First-principles data

Task: estimate the r²SCAN result for sulvanite Cu3VS4 (P-43m).
Answer: electronic permittivity 6.83, lowest optical vibration at Γ 93 cm⁻¹ and highest vibration at Γ, with the longitudinal shift 460 cm⁻¹

Q: What does PBEsol give for CoP2 (P2_1/c)?
A: The electronic permittivity is 23.38, the lowest optical vibration at Γ is 162 cm⁻¹, the highest vibration at Γ, with the longitudinal shift is 497 cm⁻¹, the mean Born charge of Co is -5.54 e and the largest principal refractive index is 4.91.

Q: What does r²SCAN give for KTaF6 (P4_2/mcm)?
A: The electronic permittivity is 2.00, the lowest optical vibration at Γ is -22 cm⁻¹ and the highest vibration at Γ, with the longitudinal shift is 693 cm⁻¹.

Task: estimate the r²SCAN result for CaB2O4 (Pbcn).
Answer: electronic permittivity 2.73, lowest optical vibration 75 cm⁻¹, highest vibration at Γ, with the longitudinal shift 1604 cm⁻¹ and polar coupling factor 1/ε∞ − 1/ε0 0.230

Task: estimate the r²SCAN result for BaZn2(PO4)2 (P2_1/c).
Answer: electronic permittivity 2.64, lowest optical vibration at Γ 50 cm⁻¹ and highest vibration at Γ, with the longitudinal shift 1151 cm⁻¹

Q: What does r²SCAN give for BAsO3 (Cc)?
A: The electronic permittivity is 2.94, the lowest optical vibration at Γ is 87 cm⁻¹ and the highest vibration at Γ, with the longitudinal shift is 1405 cm⁻¹.

Q: What does PBEsol give for LaBiNb2O8 (C2)?
A: The electronic permittivity is 5.89, the lowest optical vibration at Γ is 83 cm⁻¹, the highest vibration at Γ, with the longitudinal shift is 783 cm⁻¹ and the mean frequency of the polar vibrations is 121 cm⁻¹.

Task: estimate the r²SCAN result for TlHCO2 (C2/c).
Answer: electronic permittivity 3.10, lowest optical vibration at Γ -26 cm⁻¹ and highest vibration at Γ, with the longitudinal shift 2871 cm⁻¹

Q: What does r²SCAN give for Ta3O7F (Pmmn)?
A: The electronic permittivity is 5.02.

Task: estimate the r²SCAN result for Na2Mg3Cl8 (R-3m).
Answer: electronic permittivity 2.54, lowest optical vibration 93 cm⁻¹, highest vibration at Γ, with the longitudinal shift 376 cm⁻¹ and frequency of Na in step with its own copies 152 cm⁻¹

Q: What does r²SCAN give for CsTlBi2S4 (P2/m)?
A: The electronic permittivity is 9.42.

Q: What does r²SCAN give for CaMg2GaN3 (P6_3/mmc)?
A: The electronic permittivity is 6.57, the lowest optical vibration at Γ is -156 cm⁻¹ and the highest vibration at Γ, with the longitudinal shift is 690 cm⁻¹.